We ran PET-OMat-S (machine-learned potential) on MgZrCo2 (Fm-3m) and found that its minimum optical phonon frequency ω_min at the Γ point (imaginary modes negative) is 184.2 cm-1.